{"compound": "gas-phase dissociative electron attachment e⁻ + SnMe3(tBu) → SnMe2(tBu) + CH3⁻", "method": "PBE0-D3(BJ)//ωB97X-D3(BJ)", "remark": "not checked against measurements", "0 K thermochemical limit for the reaction [eV]": 2.95}
{"compound": "electron-impact fragmentation of Si(O)HBr gas into the cation SiHBr⁺ and the atomic anion O⁻", "method": "ωB97M-V//ωB97X-D3(BJ)", "remark": "not checked against measurements", "0 K thermochemical limit for the reaction [eV]": 13.45}
{"compound": "the gas-phase dissociative ionization e⁻ + ZrCpBr → ZrBr⁺ + Cp + 2 e⁻", "method": "CCSD(T)//ωB97X-D3(BJ)", "remark": "not checked against measurements", "0 K thermochemical limit for the reaction [eV]": 11.69}
{"compound": "the gas-phase dissociative ionization e⁻ + GeF(NH2) → Ge(NH2) + F⁺ + 2 e⁻", "method": "ωB97M-V//ωB97X-D3(BJ)", "remark": "not checked against measurements", "0 K thermochemical limit for the reaction [eV]": 22.94}
{"compound": "loss of Cl⁻ from TiCl4 on gas-phase electron attachment to leave neutral TiCl3", "method": "PBE0-D3(BJ)//ωB97X-D3(BJ)", "remark": "not checked against measurements", "0 K thermochemical limit for the reaction [eV]": 0.27}
{"compound": "gas-phase dissociative electron attachment e⁻ + Si(NEt2)(OMe)3 → Si(OMe)3⁻ + NEt2", "method": "r²SCAN-D4//ωB97X-D3(BJ)", "remark": "not checked against measurements", "0 K thermochemical limit for the reaction [eV]": 2.73}
{"compound": "gas-phase dissociative electron attachment e⁻ + SbEt3 → SbEt2 + C2H5⁻", "method": "CCSD(T)//ωB97X-D3(BJ)", "remark": "not checked against measurements", "0 K thermochemical limit for the reaction [eV]": 2.60}
{"compound": "the gas-phase dissociative ionization e⁻ + Al(iPr)2 → Al(iPr) + iPr⁺ + 2 e⁻", "method": "CCSD(T)//ωB97X-D3(BJ)", "remark": "not checked against measurements", "0 K thermochemical limit for the reaction [eV]": 8.86}
{"compound": "gas-phase ion-pair formation e⁻ + Hf(MeCp)(NMe2)3 → Hf(NMe2)3⁺ + MeCp⁻ + e⁻", "method": "r²SCAN-D4//ωB97X-D3(BJ)", "remark": "not checked against measurements", "0 K thermochemical limit for the reaction [eV]": 7.78}
{"compound": "the gas-phase dissociative electron attachment e⁻ + ZnMe(nPr) → Zn(nPr) + CH3⁻", "method": "B2GP-PLYP-D3(BJ)//ωB97X-D3(BJ)", "remark": "not checked against measurements", "0 K thermochemical limit for the reaction [eV]": 3.04}
{"compound": "gas-phase dissociative ionization e⁻ + AlCl(OSiMe3) → AlCl⁺ + OSiMe3 + 2 e⁻", "method": "r²SCAN-D4//ωB97X-D3(BJ)", "remark": "not checked against measurements", "0 K thermochemical limit for the reaction [eV]": 12.79}
{"compound": "O⁺ fragment ion production via e⁻ + RuO2 → RuO + O⁺ + 2e⁻ in the gas phase", "method": "B2GP-PLYP-D3(BJ)//ωB97X-D3(BJ)", "remark": "not checked against measurements", "0 K thermochemical limit for the reaction [eV]": 19.22}
{"compound": "dissociative ionization of gaseous CoCl2(C2H4) to CoCl2⁺ + C2H4 + 2e⁻ by electron impact", "method": "r²SCAN-D4//ωB97X-D3(BJ)", "remark": "not checked against measurements", "0 K thermochemical limit for the reaction [eV]": 10.62}
{"compound": "dissociative attachment of a free electron to an isolated IrCl molecule producing Ir and Cl⁻", "method": "B2GP-PLYP-D3(BJ)//ωB97X-D3(BJ)", "remark": "not checked against measurements", "0 K thermochemical limit for the reaction [eV]": -0.05}
{"compound": "gas-phase dissociative electron attachment e⁻ + AlMe2(SiH3) → AlMe2 + SiH3⁻", "method": "B2GP-PLYP-D3(BJ)//ωB97X-D3(BJ)", "remark": "not checked against measurements", "0 K thermochemical limit for the reaction [eV]": 1.72}
{"compound": "gas-phase electron-impact dissociative ionization PdS + e⁻ → Pd⁺ + S + 2e⁻", "method": "r²SCAN-D4//ωB97X-D3(BJ)", "remark": "not checked against measurements; includes a large, rough spin-orbit shift", "0 K thermochemical limit for the reaction [eV]": 11.65}
{"compound": "O⁺ fragment ion production via e⁻ + GeO2 → GeO + O⁺ + 2e⁻ in the gas phase", "method": "B2GP-PLYP-D3(BJ)//ωB97X-D3(BJ)", "remark": "not checked against measurements", "0 K thermochemical limit for the reaction [eV]": 16.60}
{"compound": "the gas-phase dissociative electron attachment e⁻ + AsO2Cl → AsOCl + O⁻", "method": "r²SCAN-D4//ωB97X-D3(BJ)", "remark": "not checked against measurements", "0 K thermochemical limit for the reaction [eV]": 1.46}
{"compound": "the gas-phase dissociative electron attachment e⁻ + InMe2(CH2SiMe3) → InMe2⁻ + CH2SiMe3", "method": "ωB97M-V//ωB97X-D3(BJ)", "remark": "not checked against measurements", "0 K thermochemical limit for the reaction [eV]": 1.58}
{"compound": "gas-phase dissociative ionization e⁻ + AlMe(SMe) → Al(SMe)⁺ + CH3 + 2 e⁻", "method": "PBE0-D3(BJ)//ωB97X-D3(BJ)", "remark": "not checked against measurements", "0 K thermochemical limit for the reaction [eV]": 9.94}
{"compound": "fragmentation of gaseous Y(NH2)2 into Y(NH2) and NH2⁻ upon electron capture", "method": "ωB97M-V//ωB97X-D3(BJ)", "remark": "not checked against measurements", "0 K thermochemical limit for the reaction [eV]": 2.91}
{"compound": "gas-phase dissociative electron attachment e⁻ + NEtMe2 → CH2NMe2⁻ + CH3", "system": "parent molecule: ethyldimethylamine", "method": "CCSD(T)//ωB97X-D3(BJ)", "remark": "not checked against measurements", "0 K thermochemical limit for the reaction [eV]": 3.64}
{"compound": "gas-phase ion-pair formation e⁻ + Pt(MeCp)Me2 → PtMe2⁺ + MeCp⁻ + e⁻", "method": "r²SCAN-D4//ωB97X-D3(BJ)", "remark": "not checked against measurements", "0 K thermochemical limit for the reaction [eV]": 9.07}
{"compound": "gas-phase ion-pair formation e⁻ + Hf(NMe2)(OH)2 → Hf(OH)2⁺ + NMe2⁻ + e⁻", "method": "ωB97M-V//ωB97X-D3(BJ)", "remark": "not checked against measurements", "0 K thermochemical limit for the reaction [eV]": 9.84}